DFT results

compound, space group, case, theory, computed VBM–CBM gap [eV]
As1 Ca1 F1 Mg1 O4, #15, -, RS-DDH, 8.03
Mg2SeTe, I-42d, at 3 GPa, DFT-LDA, 2.39
Li3Au4Zn, P4/mmm, -, HSE06 hybrid DFT, 0.00
Au3InSb2, I4/mmm, +5.4% shear strain between [100] and [001], WC, 0.00
CaBe5P4, P-3m1, -, DD-PBE0, 1.00
Sc-Hf-Cu compound ScHfCu2, #139, -, HSE06 hybrid DFT, 0.00
Br1 F1 K1, #139, -, HSE06 hybrid DFT, 3.33
NaLi2Tl2Br5, Cm, -, HSE06 hybrid DFT, 4.00